First-principles data

| Crystal | Symmetry | Case | Functional | Remark | Result |
|---|---|---|---|---|---|
| WMoS3Se | C2/m, #12 | 2D slab, 3 layers | r²SCAN+D3(BJ) | - | hole effective mass mh* harmonically averaged over directions 0.833 m₀ |
| ordered Hg0.5Zn0.5Se | Cm, #8 | - | r²SCAN+rVV10 | - | hole effective mass mh* harmonically averaged over directions 0.093 m₀ |
| SiO2 | P1 | - | WC | - | hole effective mass mh* harmonically averaged over directions 4.707 m₀ |
| InSbSe3 | Cmc2_1, #36 | 2D slab, 2 layers | TM | - | hole effective mass mh* harmonically averaged over directions 0.322 m₀ |
| Cu2CdSiS4 | I-42m, #121 | - | r2SCAN | - | hole effective mass mh* harmonically averaged over directions 0.620 m₀ |
| CsMgZn3As3 | Pmm2, #25 | - | r²SCAN-L | - | hole effective mass mh* harmonically averaged over directions 0.341 m₀ |
| CsKNiCl5 | Imm2 | - | r2SCAN | - | hole effective mass mh* harmonically averaged over directions 1.735 m₀; max. atomic spin moment ms 0.853 μB |
| Ca2PtO4 | Pbam, #55 | - | PBEsol | doubtful | hole effective mass mh* harmonically averaged over directions 1.991 m₀ |
| CsLiHgSe2 | I-4m2, #119 | - | LDA | - | hole effective mass mh* harmonically averaged over directions 0.320 m₀ |
| ordered SrTe1.5Se1.5 | Cm, #8 | - | r²SCAN+rVV10 | doubtful | hole effective mass mh* harmonically averaged over directions 0.432 m₀ |
| BiTe2 | C2/m, #12 | 2D slab, 3 layers | rVV10 | - | hole effective mass mh* harmonically averaged over directions 0.143 m₀ |
| Ca3SiO4Br2 | P-1 | - | r²SCAN+rVV10 | doubtful | hole effective mass mh* harmonically averaged over directions 3.621 m₀ |
| MgBeSn2As4 | I-4, #82 | - | r²SCAN+D3(BJ) | - | hole effective mass mh* harmonically averaged over directions 0.183 m₀ |
| BaAg2HfSe4 | I222, #23 | - | TASK | - | hole effective mass mh* harmonically averaged over directions 0.402 m₀ |
| Cs2SnBrCl3I2 | Fmm2, #42 | - | rSCAN | doubtful | hole effective mass mh* harmonically averaged over directions 1.115 m₀ |
| ScAsS4 | I-4, #82 | - | r2SCAN | - | hole effective mass mh* harmonically averaged over directions 1.774 m₀ |
| Ba4Cd2As3P | Cm, #8 | - | PBEsol | - | hole effective mass mh* harmonically averaged over directions 0.366 m₀; Ba2CdAs2–Ba2CdP2 mixing energy (Ibam endmembers as reference) 1.269 meV atom⁻¹ |
| ordered Ba0.75Ca0.25Se | Cmmm, #65 | - | PBEsol | - | hole effective mass mh* harmonically averaged over directions 0.430 m₀ |
| In8AlGaP6Sb4 | C2, #5 | - | r2SCAN | - | hole effective mass mh* harmonically averaged over directions 0.092 m₀; In4AlP3Sb2–In4GaP3Sb2 mixing energy (Imm2 endmembers as reference) 0.321 meV atom⁻¹ |
| AcScTeO6 | P312, #149 | - | EV93 | doubtful | hole effective mass mh* harmonically averaged over directions 1.606 m₀ |
| ordered Sn0.125Ge0.875Se | Cm, #8 | - | LDA | doubtful | hole effective mass mh* harmonically averaged over directions 1.443 m₀ |
| Ca3NbVO8 | Cm, #8 | - | PBEsol | - | hole effective mass mh* harmonically averaged over directions 2.414 m₀ |
| Ca4GeS5 | I4, #79 | - | LDA | - | hole effective mass mh* harmonically averaged over directions 0.531 m₀ |
| LiSnPbCl5 | P1, #1 | - | r2SCAN | doubtful | hole effective mass mh* harmonically averaged over directions 1.263 m₀ |